Computed values

We ran SevenNet-0 (machine-learned potential) on Al2Ga3N3As2 [C2] (+3% biaxial strain in the (001) plane, other dimensions held) and found that its strain energy is 16.48 meV per atom and its mean in-plane stress σ_∥ (positive = tensile) is 5.340 GPa.

When Al3Pd4La [C2/m] (under biaxial strain of +2% in the (0001) plane, other dimensions fixed) is calculated with PET-OMat-S (machine-learned potential), the strain energy is 11.02 meV per atom and the mean in-plane stress σ_∥ (positive = tensile) is 4.686 GPa.

When Ag2Te2Se [C2/m] (under biaxial strain of -3% in the (001) plane) is calculated with GGA-PBEsol (remark: doubtful), the strain energy is 6.078 meV per atom.

We ran PET-OMat-S (machine-learned potential) on Ni8CoFe3 [Cmmm] (under biaxial strain of +0.5% in the (001) plane) and found that its strain energy is 0.443 meV per atom and its mean in-plane stress σ_∥ (positive = tensile) is 1.251 GPa.

We ran SevenNet-0 (machine-learned potential) on Ge6Si5C3 [Cm] (+2% uniaxial strain along [001]) (remark: doubtful: it relaxed to a cell whose proportions differ from the given one's by over 8%) and found that its strain energy is 1.580 meV per atom and its uniaxial stress (tension positive) is 1.532 GPa.

We ran MACE-MPA-0 (machine-learned potential) on Fe2CoMn [P4/mmm] (ε_[001] = +0.75%, uniaxial) and found that its strain energy is 0.232 meV per atom and its uniaxial stress (tension positive) is 0.836 GPa.

We ran SOGGA on Ag2SnSSe2 [Cmc21] (+3.38% shear strain between [010] and [100]) and found that its strain energy is 1.073 meV per atom and its stress in shear is 0.401 GPa.

When Al2PtCo [P21] (ε_[100] = +0.75%, uniaxial) is calculated with PET-OMat-S (machine-learned potential), the strain energy is 0.449 meV per atom and the uniaxial stress (tension positive) is 1.405 GPa.

When Al5Ni2Hf [I4/mmm] (under biaxial strain of -4.5% in the (001) plane, other dimensions fixed) is calculated with CHGNet 0.3.0 (machine-learned potential), the strain energy is 54.56 meV per atom and the mean in-plane stress σ_∥ (positive = tensile) is -15.17 GPa.

We ran MACE-MPA-0+D3(BJ) (machine-learned potential) on magnesium metagermanate [P21/m] (ε_[010] = -3%, uniaxial) and found that its strain energy is 9.008 meV per atom and its uniaxial stress (tension positive) is -7.906 GPa.

We ran PET-MAD-S 1.6 (machine-learned potential) on VCoO4 [Cmmm] (under biaxial strain of +2% in the (100) plane) and found that its strain energy is 13.33 meV per atom and its mean in-plane stress σ_∥ (positive = tensile) is 11.05 GPa.

When Pd3V [Fmmm] (under biaxial strain of +1% in the (001) plane) is calculated with MEAM (force field), the strain energy is 1.051 meV per atom and the mean in-plane stress σ_∥ (positive = tensile) is 1.186 GPa.